Calculated properties

wurtzite aluminium nitride (No. 186), Au at the Al position, charge -1, spin 1/2, about C3v symmetry, nucleus: Al with 4 N at 1.86 to 1.91 Å, 3.11 Å from the atom with the most spin, mean of 3 alike
functional: DD-PBE0 on HSE06 geometries
remark: the isotropic part lacks core polarization
isotropic hyperfine parameter a for ²⁷Al: -12.1 MHz
axial part b of the aluminum-27 hyperfine interaction (A∥ = A_iso + 2b): -0.39 MHz

sapphire (aluminum(III) oxide), Y at the Al position adjacent to Y at the Al position, charge +2, spin 1, about C1 symmetry, nucleus: Al with 6 O at 1.83 to 1.98 Å, 1.87 Å from the atom with the most spin
functional: r²SCAN on HSE06 geometries
remark: the isotropic part lacks core polarization
isotropic hyperfine parameter a for ²⁷Al: -8.42 MHz
axial part b of the aluminum-27 hyperfine interaction (A∥ = A_iso + 2b): 0.30 MHz